Computed values

| Compound | Case | Method | Remark | Result |
|---|---|---|---|---|
| N on O's site with added H near the interface of amorphous SiO2 on amorphous InGaZnO4 (model 2) | d_int = 3.5 Å (in a-InGaZnO4, from interface #2) | HISS | one site in one model; a metastable level in HSE06; the glass itself may hold the carrier; the passivant doesn't stay bonded at the defect; includes a wider rearrangement of the stack; the same calculation in HSE06 missed its lab check | defect level (+2/+1) above EV of a-InGaZnO4 0.66 eV |
| an O vacancy with added N near the interface of amorphous Al2O3 on amorphous InGaZnO4 | 0.6 Å into the amorphous Al2O3 from interface 1 | r2SCAN | one site in one model; a metastable level in HSE06; the defect moves or rebonds away from this site; includes a wider rearrangement of the stack; its depth differs with its charge; the same calculation in HSE06 missed its lab check | defect level (+3/+2) above EV of a-InGaZnO4 0.79 eV |